Formula  Space group  Theory  Remark  ΔE<sub>f</sub> [eV atom⁻¹]
trigonal Mo4SSeTe6  P3m1, trigonal  PET-OMat-S (machine-learned potential)  doubtful: it includes the strain energy of another functional's geometry  -0.37